InGaZnO4 (amorphous, low density, 4.75 g/cm³), O atom (neighbours Ga at 1.83 Å (which has 3 O), In at 2.12 Å (5 O), In at 2.14 Å (6 O); 2.92 Å from the defect) at an O vacancy holding one H (charge 0; as H on metal; the missing O was bonded to 2 Ga and 1 Zn; nearest metals Zn at 1.7 Å, Ga at 1.7 Å, Ga at 2.7 Å, Ga at 3.6 Å and In at 3.8 Å) / LAK on r²SCAN geometries (remark: not checked against measurements; a learned potential made the glass; it may ionize in a larger cell; this form is never the stable one in HSE06) / isotropic ¹⁷O hyperfine coupling -63.1 MHz / principal ¹⁷O hyperfine value (smallest in size) -54.8 MHz / principal ¹⁷O hyperfine value (middle in size) -55.2 MHz / principal ¹⁷O hyperfine value (largest in size) -79.4 MHz
Mo (Im-3m), free-standing 0.73 nm thick (111) film, 8 atomic layers, with 5.8 F atoms/nm² adsorbed in an ordered layer on the top face, 300 K, current along [10-1], by projection on atomic spheres / r2SCAN meta-GGA / share of the ballistic conductance (layer 6 from the top) 17.6 % / share of the ballistic conductance (layer 7 from the top) 17.4 % / share of the ballistic conductance (layer 8 from the top) 16.8 %
amorphous phase of In-Ga-Zn-O with 2:1:2 cation stoichiometry, Ga atom (bonded to 5 O; 3.20 Å from the defect) at an O vacancy (charge 0; the missing O was bonded to 1 In and 2 Ga; nearest metals Ga at 1.6 Å, Ga at 1.6 Å, In at 2.7 Å, Ga at 3.2 Å and Zn at 3.3 Å) / r2SCAN meta-GGA (remark: such values missed their lab check; a learned potential made the glass) / quadrupole coupling C_Q of ⁷¹Ga 13.1 MHz / field-gradient asymmetry η 0.20
2,2,6,6-tetramethyl-3,5-heptanedione (enol) adsorbed on hydroxylated monoclinic HfO2(-111), with 2.3 terminal OH and 2.3 bridging OH per nm², coverage 0.57 per nm², reacted: split into C11H19O2 (on Hf) and H (on O), 1 O-H bond opened / ωB97M-V//r²SCAN+rVV10 (remark: not checked against measurements; other products may be lower) / reactive adsorption energy from the gas (negative if exothermic) -2.21 eV
amorphous phase of In-Ga-Zn-O with 1:1:4 cation stoichiometry, O atom (bonded to 3 In and 1 Zn; 2.76 Å from the defect) at an O vacancy holding one H (charge +1; as H on metal; the missing O was bonded to 1 In and 3 Zn; nearest metals Zn at 1.7 Å, Zn at 1.9 Å, In at 2.2 Å, Zn at 2.5 Å and Ga at 3.6 Å) / r2SCAN meta-GGA (remark: such values missed their lab check; a learned potential made the glass) / quadrupole coupling C_Q of ¹⁷O -2.85 MHz / field-gradient asymmetry η 0.82
Al3Ti (I4/mmm, tetragonal), unsupported (112) film with a thickness of 0.46 nm, made, D022 structure, 2 atomic layers / PBEsol on rescaled r²SCAN geometries (remark: functionals differ widely on its moments) / density of states at the Fermi level 0.354 states/(eV atom)
free-standing ZrO2 slab (parent phase: polar orthorhombic Pca21, orientation: (110), cation layers: 16), polar axis c, bare / PBEsol on r²SCAN+rVV10 geometries (remark: not checked against measurements) / surface energy (mean of both faces) 1.53 J/m² / energy relative to the bulk monoclinic (P21/c) phase 273.7 meV per cation / energy of the crystal that it was cut from relative to the bulk monoclinic (P21/c) phase 52.3 meV per cation / magnitude of the difference between its faces' vacuum levels 0.02 eV
H-covered Si(100)-p(2×1) with all dimers doubly occupied (one H per dimer Si), C atom (in CHF2; bonded to H and 2 F, and to Si of the surface) of reacted CF2 (turned into CHF2 (with H from the slab, on Si)), coverage 0.85 per nm² / r²SCAN ΔSCF on r²SCAN+rVV10 geometries (remark: other products may be lower) / core-level C 1s binding energy (from the vacuum level of the adsorbate-free surface, calibrated to one measured line) 293.04 eV
gas-phase dissociative electron attachment e⁻ + RuCp(allyl)(CO) → Ru(allyl)(CO)⁻ + Cp / B2GP-PLYP-D3(BJ)//ωB97X-D3(BJ) (remark: not checked against measurements; a ground state's spin is unsure) / thermochemical threshold energy at 0 K 3.26 eV
reaction 1/2 [Cu(iPr-amd)]2(g) + 3 Al(CH3)3(g) → CuAl2(s) + Al(iPr-amd)(CH3)2(g) + 7/4 C2H4(g) + 7/2 CH4(g), iPr-amd: N,N'-diisopropylacetamidinate / RPBE//rev-vdW-DF2 (remark: this method missed its lab check, putting depositions too far uphill) / electronic reaction energy -3.03 eV / reaction free energy with each gas at 1 bar (200 °C) -4.03 eV / reaction free energy with each gas at 1 bar (300 °C) -4.25 eV / reaction free energy with each gas at 1 bar (400 °C) -4.45 eV
Ti7Br16 (Pnnm, orthorhombic) / rev-vdW-DF2 (remark: not checked against measurements; has imaginary modes; open d shells are described poorly without a U) / harmonic free energy of formation at 200 °C (from solid Ti and Br2 gas at 1 bar) -1.127 eV/atom / harmonic free energy of formation at 300 °C (from solid Ti and Br2 gas at 1 bar) -1.069 eV/atom / harmonic free energy of formation at 400 °C (from solid Ti and Br2 gas at 1 bar) -1.013 eV/atom
TiCl4 molecule adsorbed on the bare (001) facet of W2N in the tetragonal β-Mo2N structure, coverage 0.68 per nm², intact / r²SCAN+rVV10 (remark: this method missed its lab check; the surface is metastable, as it has a lower form) / adsorption energy (negative if bound) -5.45 eV
Sr–Sr pair (neutral atoms, isolated), lowest electronic state found / scalar-relativistic r²SCAN / highest occupied orbital energy (2.2 Å apart) -2.37 eV / highest occupied orbital energy (2.4 Å apart) -2.58 eV / highest occupied orbital energy (2.6 Å apart) -2.61 eV / highest occupied orbital energy (2.8 Å apart) -2.52 eV / highest occupied orbital energy (3 Å apart) -2.93 eV / highest occupied orbital energy (3.25 Å apart) -2.82 eV
amorphous In-Ga oxide (In:Ga = 1:5), O atom (bonded to 1 In and 2 Ga; 3.88 Å from the defect) at interstitial H (charge -1; as a hydroxyl; nearest metals Ga at 2.5 Å, In at 2.6 Å, Ga at 2.7 Å, Ga at 3.0 Å and Ga at 3.1 Å) / r2SCAN meta-GGA (remark: not checked against measurements; a learned potential made the glass; metals trap two of the electrons, and in HSE06 such forms are almost never as stable as charge +1; without the cell's charged background, about 0.2 eV higher per unit of positive charge; with the core hole its sign may differ) / initial-state O 1s binding-energy shift (relative to its element's mean in the defect-free film) -0.13 eV / initial-state O 1s binding-energy shift (relative to the same atom without the defect) -0.02 eV
C (Fd-3m, cubic), substitutional Pd atom (PdC) / r²SCAN with HSE06 band edges (remark: less sure for a partly filled d or f shell; the host's gap may be too narrow) / transition level above valence band (+1/0) 2.47 eV / transition level below conduction band (+1/0) 2.83 eV / transition level above valence band (0/-1) 3.49 eV / transition level below conduction band (0/-1) 1.81 eV
amorphous In-Ga-Zn oxide (In:Ga:Zn = 1:4:1), O atom (neighbours Ga at 1.85 Å (which has 4 O), Zn at 1.93 Å (3 O), Ga at 2.01 Å (4 O); 2.54 Å from the defect) at an O vacancy holding one H (charge 0; as H on metal; the missing O was bonded to 2 Ga and 1 Zn; nearest metals Ga at 1.8 Å, Ga at 2.0 Å, Zn at 2.1 Å, Ga at 2.9 Å and Ga at 3.6 Å) / LAK on r²SCAN geometries (remark: not checked against measurements; a learned potential made the glass; it may ionize in a larger cell; this form is never the stable one in HSE06) / isotropic ¹⁷O hyperfine coupling -109 MHz / principal ¹⁷O hyperfine value (smallest in size) -103 MHz / principal ¹⁷O hyperfine value (middle in size) -103 MHz / principal ¹⁷O hyperfine value (largest in size) -121 MHz